{"compound": "rhombohedral Pt2S3 (platinum sesquisulfide)", "space_group": "#166", "system": "neutral vacancy on the sulfur sublattice (VS) (site 3 of 3), calculated in a cell of 40 atoms", "method": "r2SCAN+rVV10", "average outward movement of the atoms coordinating the defect site [Å]": 0.039, "maximum host-atom displacement [Å]": 0.354}
{"compound": "tetragonal RuCo2Cu", "space_group": "#119", "system": "neutral ruthenium-on-copper antisite defect (RuCu), calculated in a cell of 36 atoms", "method": "r2SCAN", "average outward movement of the atoms coordinating the defect site [Å]": 0.019, "maximum host-atom displacement [Å]": 0.041}
{"compound": "monoclinic Cd5HgSe5Te", "space_group": "#8", "system": "neutral vacancy on the selenium sublattice (VSe) (site 5 of 5), calculated in a cell of 36 atoms", "method": "PBEsol", "average outward movement of the atoms coordinating the defect site [Å]": -0.123, "maximum host-atom displacement [Å]": 1.443}
{"compound": "tetragonal CrFe5Al4", "space_group": "#123", "system": "neutral vacancy on the iron sublattice (VFe) (site 1 of 3), calculated in a cell of 40 atoms", "method": "PBEsol", "average outward movement of the atoms coordinating the defect site [Å]": -0.033, "maximum host-atom displacement [Å]": 0.061}
{"compound": "orthorhombic FeCo5Al6", "space_group": "#65", "system": "neutral iron-on-aluminum antisite defect (FeAl) (next to 6 Co and 2 Fe), calculated in a cell of 36 atoms", "method": "PBEsol", "average outward movement of the atoms coordinating the defect site [Å]": -0.021, "maximum host-atom displacement [Å]": 0.039}
{"compound": "tetragonal LiAg3I4", "space_group": "#121", "system": "neutral vacancy on the silver sublattice (VAg) (site 2 of 2), calculated in a cell of 32 atoms", "method": "r2SCAN", "average outward movement of the atoms coordinating the defect site [Å]": -0.126, "maximum host-atom displacement [Å]": 0.148}
{"compound": "orthorhombic Al4NP2As", "space_group": "#25", "system": "neutral vacancy on the phosphorus sublattice (VP) (site 2 of 2), calculated in a cell of 32 atoms", "method": "r2SCAN", "average outward movement of the atoms coordinating the defect site [Å]": -0.160, "maximum host-atom displacement [Å]": 0.344}
{"compound": "orthorhombic Co2Pt6Ni", "space_group": "#69", "system": "neutral vacancy on the platinum sublattice (VPt) (next to 3 Co, 1 Ni and 8 Pt), calculated in a cell of 27 atoms", "method": "r2SCAN", "average outward movement of the atoms coordinating the defect site [Å]": -0.043, "maximum host-atom displacement [Å]": 0.069}
{"compound": "HCoO2", "space_group": "R-3m", "system": "neutral H vacancy, 64-atom cell", "method": "r2SCAN", "remark": "doubtful: the cell's symmetry or starting geometry may have kept it from a lower structure", "average outward movement of the atoms coordinating the defect site [Å]": 0.074, "maximum host-atom displacement [Å]": 0.076}
{"compound": "rhombohedral MgIn2VO6", "space_group": "#146", "system": "neutral magnesium-on-indium antisite defect (Mg(In)) (site 2 of 2), calculated in a cell of 40 atoms", "method": "r2SCAN", "average outward movement of the atoms coordinating the defect site [Å]": -0.041, "maximum host-atom displacement [Å]": 0.145}
{"compound": "trigonal SbTeCl", "space_group": "#156", "system": "neutral tellurium-on-chlorine antisite defect (TeCl), calculated in a cell of 27 atoms", "method": "r2SCAN+D3(BJ)", "average outward movement of the atoms coordinating the defect site [Å]": -0.075, "maximum host-atom displacement [Å]": 0.087}
{"compound": "monoclinic Sc3InAl4N8", "space_group": "#8", "system": "neutral indium-on-scandium antisite defect (InSc) (site 3 of 3), calculated in a cell of 32 atoms", "method": "r2SCAN", "average outward movement of the atoms coordinating the defect site [Å]": 0.044, "maximum host-atom displacement [Å]": 0.055}